First-principles data

[HSE06 hybrid DFT] AgCd2GaSe2S2 in Cm: computed E_gap = 0.98 eV
[r2SCAN+rVV10] Tl₂SrTiS₄ in I4̄2m: net magnetic moment μ = 0.00 μB/atom